According to r²SCAN+rVV10, KTiPSe5 [C2/m] has a bulk modulus of 19 GPa.
According to r2SCAN meta-GGA, orthorhombic Li₃AlAs₂ [Ibam, orthorhombic] has a bulk modulus of 36 GPa.
At the r2SCAN meta-GGA level, tetragonal Y₃Rh₂Pd [P4/mmm, tetragonal] shows a bulk modulus of 109 GPa.
According to r2SCAN meta-GGA, tetragonal Ag₂CuSn [P4/mmm, tetragonal] has a bulk modulus of 98 GPa.